* bare β-Si3N4(0001), surface Si atom (bonded to 3 N, and to Cl of the adsorbate; 0.3 Å below the adsorbate-free surface's top heavy atom; one of 3 alike) beside reacted Si2Cl6 (split into Cl4Si2 (on N and Si) and 2 × Cl (on Si)), coverage 0.67 per nm²: PBEsol ΔSCF on r2SCAN+rVV10 geometries (remark: its lab check passed, but had no case like this; the surface is metastable, as it has a lower form; other products may be lower) Si 2p3/2 BE (vs. E_vac of the adsorbate-free surface, one-point calibration to experiment) 106.93 eV, E_B(Si 2p3/2) − E_B(substrate Si 2p3/2) 0.20 eV
* a-InZnO (In:Zn = 5:1), H atom (of a hydroxyl; nearest O at 0.984 and 1.91 Å; its O has In at 2.23 Å (which has 6 O), In at 2.26 Å (5 O), In at 2.28 Å (5 O)) at interstitial H (charge +1; as a hydroxyl; nearest metals In at 2.4 Å, In at 2.6 Å, Zn at 2.8 Å, In at 2.8 Å and In at 2.8 Å): LAK on r2SCAN geometries (remark: such values missed their lab check, which had only other elements; a learned potential made the glass) C_Q (e²qQ/h) of ²H 0.239 MHz, quadrupolar asymmetry 0.07
* zinc blende gallium monoarsenide, substitutional Ta on the Ga site (Ta_Ga), charge +1, 1 unpaired electron: DFT-HSE06 (remark: from a small supercell, whose images affect the defect strongly; rough, as its distortion may be an artifact of one k-point; the force constants are rough) force constant k of the Ta–As stretch (4 nearest As atoms) 9.5 eV/Å²
* a single Si adatom on Pt(111): RPBE (remark: not checked against measurements) adsorption energy relative to the free atom (negative = bound) -5.689 eV
* α-aluminum(III) oxide (space group R-3c), Zn-Y pair (Zn_Al–Y_Al), charge 0, spin 1/2, about C1 symmetry: DD-PBE0 on HSE06 geometries combined contribution of all aluminum atoms to the net spin magnetisation -0.02 electrons, combined contribution of all oxygen atoms to the net spin magnetisation 1.00 electrons, combined contribution of all yttrium atoms to the net spin magnetisation 0.01 electrons, combined contribution of all zinc atoms to the net spin magnetisation 0.01 electrons
* aqueous HO2⁻ etching step that cleaves the Si-O bond of Si(CH3)2(OH)-OSiH3 (low-k organosilicate cluster model) while keeping the O-O bond of HO2⁻, 3 further explicit waters, etchant at 1 mol/L, associative path: r2SCAN-D4/SMD//B3LYP-D4 (remark: this method missed its lab check) ΔG of the reactant complex vs. separated reactants (25 °C) -8.6 kJ mol⁻¹, Gibbs free energy change at 25 °C from the separated reactants to transition state 1 (Si-O bond-forming step) 39.9 kJ mol⁻¹, ΔG(INT) vs. separated reactants (adduct, 25 °C) 33.2 kJ mol⁻¹, ΔG of TS2 vs. separated reactants (Si–O cleavage, 25 °C) 52.0 kJ mol⁻¹, G_rel of the product complex (25 °C, reference: infinitely separated reactants) -0.9 kJ mol⁻¹
* rhodium aluminide (space group Pm-3m), substitutional Ti on the Al site (Ti_Al), rich limits set by the pure elements or spontaneous vacancies, ignoring other compounds: PBEsol on r2SCAN geometries (remark: not checked against measurements) Ti impurity formation energy in the Rh-rich limit, referenced to bulk Ti -1.70 eV, Ti impurity formation energy in the Al-rich limit, referenced to bulk Ti 0.24 eV
* gold dialuminide (space group Fm-3m), vacancy-mediated migration of Ti, on Al's site, paired with a vacancy of Al: DFT-r2SCAN (remark: this method missed its lab check) extrinsic diffusion activation energy (fixed vacancy concentration) 1.15 eV